## AuRaSeF (P4/nmm), on the lattice of RaAuSF
DFT (LDA) results
remark: without LO-TO splitting
highest-frequency Γ mode without LO–TO splitting: 281 cm⁻¹